| Crystal | Case | Method | Remark | Result |
|---|---|---|---|---|
| an isolated pair of neutral Si and Ga atoms | lowest electronic state found, head-on collision, by centre-of-mass energy | scalar-relativistic MP2 | not checked against measurements | minimum approach distance at an energy of 3000 eV 0.3152 Å |
| decomposition SiF3* → SiF2* + F* over Si-terminated PtSi(011), indexed with b < a < c | - | harmonic transition-state theory on RPBE//rev-vdW-DF2 | - | log10 of the rate constant of the forward reaction in s⁻¹ at 200 °C 3.0; log10 of the rate constant of the forward reaction in s⁻¹ at 300 °C 4.7; log10 of the rate constant of the forward reaction in s⁻¹ at 400 °C 5.8; lg(k_rev/s⁻¹) at 300 °C, site-normalised, unit coverages 4.8 |
| underdense amorphous InGaZnO4 of density 4.75 g/cm³ | O atom (bonded to 2 Ga and 1 Zn at 1.85 to 1.91 Å), quenched, defect-free, sample ID 6 | LAK on r2SCAN geometries | such values missed their lab check; a learned potential made the glass | ¹⁷O quadrupolar coupling constant C_Q 5.54 MHz |
| Sb-doped Si3Ge (P-4m2, 6.25% of Ge sites substituted, 7.5×10²⁰ cm⁻³) | neutral dopants arranged periodically in an ordered alloy, fixed undoped r2SCAN cell, without spin-orbit interaction | LAK on r2SCAN geometries | the same calculation in HSE06 missed its lab check | m_opt,∥c (undoped host, RBA, matched electron concentration) 0.439 mₑ; optical effective mass normal to c of the undoped host at the same electron density in the rigid-band approximation 0.465 mₑ |
| OH⁻-induced rupture of the Si–C bond of Si(OH)3-CH(SiH3)2 (a molecular model of SiC or SiCO) in aqueous media | 3 additional explicit water molecules, 1 M etchant, associative mechanism | ωB97M-V/SMD//B3LYP-D4 | this method missed its lab check | gas-phase electronic term ΔE‡_gas of the Gibbs energy of activation at 25 °C 37.9 kJ/mol; solvation contribution to the Gibbs free energy of activation (implicit solvent, 25 °C) 37.2 kJ/mol; ΔZPE term of the free-energy barrier ΔG‡ at 25 °C -1.3 kJ/mol; thermal enthalpy contribution to the Gibbs free energy of activation at 25 °C -1.3 kJ/mol; −TΔS contribution to ΔG‡ at 25 °C 2.6 kJ/mol |
| non-crystalline In-Zn oxide of metal composition In:Zn = 1:3 | Zn atom (bonded to 4 O; 3.45 Å from the defect) at an O vacancy holding one H (charge +1; as H on metal; the missing O was bonded to 1 In and 3 Zn; nearest metals Zn at 1.9 Å, In at 2.1 Å, Zn at 2.3 Å, Zn at 2.8 Å and Zn at 3.2 Å) | HSE06 on r2SCAN geometries | such values missed their lab check; a learned potential made the glass | ⁶⁷Zn quadrupolar coupling constant C_Q 38.7 MHz |
| Mg/Ti co-doped rocksalt AlN with 4.17% Mg and 4.17% Ti on the cation sites | unstressed, disorder represented by a single Al44Mg2Ti2N48 quasirandom cell | r2SCAN+rVV10 | - | volume per cation 16.68 Å3 |
| adsorbed W(CO)2 on W(110) | - | r2SCAN+rVV10//rev-vdW-DF2 | the same calculation in rev-vdW-DF2 missed its lab check | formation energy taking W(s), CH4(g), H2O(g) and H2(g) as the reference states 2.02 eV |